Simulation summary

We ran PBEsol on a sheet of Ga2TeS (remark: doubtful) and found that its ionisation energy is 5.35 eV.
We ran HSE06@PBE on the alpha-cristobalite SiO₂(001) surface (8.8 Å slab) and found that its ionisation energy is 9.50 eV. In experiments on SiO2 (amorphous), the ionisation energy is 9.4 eV.
We ran HSE06@PBE on the ordered Hf₀.₅Zr₀.₅O₂(010) surface (Cmmm, no. 65) (13.8 Å slab) and found that its ionisation energy is 8.64 eV.
We ran PBEsol on the Cu₂InGaO₄(101̄0) surface (P3̄m1, no. 164) (13.6 Å slab) and found that its ionisation energy is 5.05 eV.
We ran PBEsol on an atomically thin sheet of BiSbSe₂Te (R3m, no. 160) (N = 3 layers) and found that its ionisation energy is 5.26 eV.
When the AlBN₂(112̄0) surface (P3m1, no. 156) (8.6 Å slab) is calculated with HSE06@PBE, the ionisation energy is 6.00 eV.
We ran PBE+SOC on an atomically thin sheet of WS₂ and found that its ionisation energy is 5.46 eV.
When the BeZnO₂(110) surface (I4̄2d, no. 122) (9.0 Å slab) is calculated with SCAN, the ionisation energy is 6.63 eV.
When the (010) surface of Ca2SnGe (Amm2) (4.6 Å film) is calculated with PBEsol, the ionisation energy is 2.90 eV.
When a (11-20) film of MgTe (about 9 Å thick, with Se for the outermost Te) is calculated with PBEsol, the ionisation energy is 6.10 eV.
When the ordered AlP₀.₅As₀.₅(112̄0) surface (R3m, no. 160) (11.8 Å slab) is calculated with rev-vdW-DF2, the ionisation energy is 5.70 eV.
We ran HSE06@PBE on the Li₂LuCl₅(100) surface (I4/m, no. 87) (12.1 Å slab) and found that its ionisation energy is 8.29 eV.
We ran PBE+D3 on the MgO(001) surface (12.6 Å slab) and found that its ionisation energy is 5.10 eV. Measurements on MgO (Fm-3m) find an ionisation energy of 6.7 eV (MIES).
When the ordered ZnS₀.₆Te₀.₄(100) surface (C2, no. 5) (17.8 Å slab) is calculated with PBEsol, the ionisation energy is 5.46 eV.
When the Si₃CGe₂(100) surface (I4̄m2, no. 119) (3.6 Å slab) is calculated with PBE, the ionisation energy is 4.29 eV.
We ran HSEsol on the ordered Zr₀.₅Ti₀.₅O₂(001) surface (P2/c, no. 13) (10.3 Å slab) and found that its ionisation energy is 7.29 eV.
When the Rb₂PtI₆(111) surface (Fm3̄m, no. 225) (6.4 Å slab) is calculated with PBEsol, the ionisation energy is 5.47 eV.
We ran PBE+D3(BJ) on a sheet of In5GaSe6 (Cm) (1 layer) (remark: doubtful) and found that its ionisation energy is 5.91 eV.
When a sheet of In3GaTe2Se2 (Cm) (1 layer) is calculated with LDA (remark: doubtful), the ionisation energy is 5.71 eV.
When the ordered Na₂S₀.₅Se₀.₅(101) surface (P4/mmm, no. 123) (15.3 Å slab) is calculated with AM05, the ionisation energy is 3.72 eV.
We ran PBE+D3(BJ) on the LiAgTe(110) surface (F4̄3m, no. 216) (11.5 Å slab) and found that its ionisation energy is 4.35 eV.
When an atomically thin sheet of InAlSSe is calculated with PBEsol (remark: doubtful), the ionisation energy is 5.65 eV.
We ran PBE+D3(BJ) on an atomically thin sheet of ordered W₀.₅Mo₀.₅S₂ (Cm, no. 8) (1 ML) and found that its ionisation energy is 5.78 eV.
We ran HSE06@PBE on the (11-20) surface of GaAlO3 (R3c) (9.9 Å film) and found that its ionisation energy is 8.41 eV.
When the CsCl-type RbBr(110) surface (17.3 Å slab) is calculated with PBEsol, the ionisation energy is 5.26 eV.
When the wurtzite CuCl(101̄0) surface (P6₃mc, no. 186) (9.9 Å slab) is calculated with LDA+U, the ionisation energy is 6.77 eV.
We ran r2SCAN on the BaAg₂SnSe₄(001) surface (I222, no. 23) (12.9 Å slab) and found that its ionisation energy is 5.01 eV.
We ran PBEsol on the (11-20) surface of wurtzite AlP (P63mc) (5.8 Å film) and found that its ionisation energy is 5.79 eV.
When the ordered Sn₀.₅Si₀.₅O₂(010) surface (Cmmm, no. 65) (9.8 Å slab) is calculated with HSE06@PBE, the ionisation energy is 8.33 eV.
We ran PBE on the monoclinic HfO₂(010) surface (P2₁/c, no. 14) (10.4 Å slab) and found that its ionisation energy is 3.69 eV.
We ran r²SCAN+rVV10 on an atomically thin sheet of ordered InSe₀.₅S₀.₅ (Pm, no. 6) (N = 2 layers) and found that its ionisation energy is 6.13 eV.
When the HfSiO₄(010) surface (Cmmm, no. 65) (6.5 Å slab) is calculated with r²SCANh, the ionisation energy is 8.25 eV.